the reaction Ni(EtCp)* → Ni* + (EtCp)* on Ni/Si-terminated NiSi(010) (axes b < a < c) was studied in harmonic transition-state theory on rev-vdW-DF2 (remark: this method missed its lab check on barriers), where its log10(k1/s⁻¹), forward step, T = 200 °C equals 4.8, its log10(k1/s⁻¹), forward step, T = 300 °C equals 6.2, its log10(k1/s⁻¹), forward step, T = 400 °C equals 7.3 and its log10 of the backward rate constant in site⁻¹ s⁻¹ at 300 °C and unit coverages equals 4.6.
Sc substituting for Hf (Sc(Hf)) in monoclinic HfO2 (charge +1, spin 1, about C1 symmetry, nucleus: Sc with 7 O at 2.11 to 2.21 Å, part of the defect, 2.16 Å from the atom with the most spin) was studied in HSE06 (remark: transition-metal guests' couplings missed their lab check; a lower, rearranged state exists), where its smallest-magnitude principal value of the ⁴⁵Sc hyperfine tensor equals -11.0 MHz, its ⁴⁵Sc A-tensor principal component of intermediate magnitude equals -12.1 MHz, its ⁴⁵Sc A-tensor principal component of largest magnitude equals -12.9 MHz and its core spin-polarisation part of the isotropic HFCC of scandium-45 equals 1.17 MHz.
Within r²SCAN+rVV10, a C atom (in CH3; bonded to 3 H, and to Al of the surface) of reacted InMe3 (split into C2H6In (on Al and F) and CH3 (on Al)) on F-covered AlN(0001) (3 F per 4 topmost Al) (adsorbed at an areal density of 1.00/nm²) (remark: the slab has an unscreened polarization field; other products may be lower) is found to have a smallest bond length d(C–H) of 1.09 angstrom, a longest C-H bond distance of 1.10 angstrom, a d(C–Al_surf) of 1.96 angstrom and a perpendicular height above the outermost heavy atom of the adsorbate-free substrate of 0.3 angstrom.
Within HISS, a silicon monovacancy near the interface of Si3N4 with the (111) face of silicon (0.7 Å into the Si from interface 1, at a site bonded to 1 N + 3 Si, Fermi level at the VBM of Si, against Si) (remark: one site in one model; not checked against measurements) is found to have a formation energy, charge state -2 of 7.08 eV.